Compound, Case, Functional, Remark, Result
an O vacancy near the interface of HfO2/SiO2 on Si0.75Ge0.25(001) strained to Si, "1.2 Å into the amorphous SiO2 from interface 1, the upper (001) face of Si0.75Ge0.25 against SiO2, total charge 0, reaction: Si-Si + HF → Si-F + H-Si", HISS, one path at one site in one model; may include a change elsewhere in the stack; not checked against measurements, "forward reaction barrier 0.95 eV; back-reaction barrier, Eb,rev 3.83 eV; ΔE_rxn -2.87 eV"
regular Si-O bond near the interface of SiO₂ on GaN(11̄00), "1.3 Å into the amorphous SiO2 from interface 1, total charge 0, reaction: among the atoms of Si-O + a free H atom, a step that forms O-H", HSE06, one path at one site in one model; a more direct path may be much lower; not checked against measurements, forward reaction barrier 1.08 eV
Ge•(Si₂Ge) dangling bond near the relaxed Si₀.₅Ge₀.₅(001)/SiO₂ boundary, "1.4 Å into the Si0.5Ge0.5 from interface 1, total charge +1, reaction: Ge-H + H on an anion → bare Ge + H2", r²SCAN, one path at one site in one model; the reactants have a lower arrangement; the same calculation in HSE06 missed its lab check, forward reaction barrier 0.06 eV; ΔE_rxn -0.35 eV
regular Hf-O bond near the interface of HfO₂ on GaAs(110), "1.8 Å into the amorphous HfO2 from interface 1, the upper (110) face of GaAs against HfO2, total charge 0, reaction: Hf-O + H2 → Hf-H + H-O", RPBE, one path at one site in one model; the reactants have a lower arrangement; not checked against measurements, forward reaction barrier 1.01 eV